Computed values

Compound, Space group, System, Method, Remark, Result
AuBF₅, P4/n, -, HSE06+D3(BJ), "doubtful: a missing or small moment may come from starting with too little spin, or none", calculated band gap 0.00 eV
V-Mo compound V₃Mo₅, P4/mmm, -, MGGAC, -, DOS near E_F (about ±0.2 eV) 0.558 states/eV per atom
AgCd2AlSe4, P1, P1 order with 50% unlike pairs, AM05, doubtful: it includes the strain energy of another functional's geometry, E_f -0.51 eV/atom
nickel indium arsenide Ni₅InAs, P4/mmm, -, DFT (LDA), -, DOS near E_F (about ±0.2 eV) 0.241 states/eV per atom
chromium manganese selenide CrMnSe₄, C2/m, -, SevenNet-0 (machine-learned potential), doubtful: it includes the strain energy of another functional's geometry, E_f -0.40 eV/atom
Y-Ni-Zn compound Y₃Ni₄Zn₂, C2/m, lattice parameters set to Sc₃Ni₄Zn₂ values, AM05, -, DOS near E_F (about ±0.2 eV) 0.489 states/eV per atom
Fe-Co-Pd-Ni compound FeCoPd₄Ni₁₀, C2/m, +0.5% uniaxial deformation along [010], DFT-HSE06, -, net spin moment 0.91 Bohr magnetons per atom
yttrium indium silicide Y₃In₃Si, Imm2, lattice parameters set to La₃In₃Si values, DFT-r2SCAN, "doubtful: the average over energy may be far from the value at the Fermi level itself, and can even change the other way", DOS near E_F (about ±0.2 eV) 0.639 states/eV per atom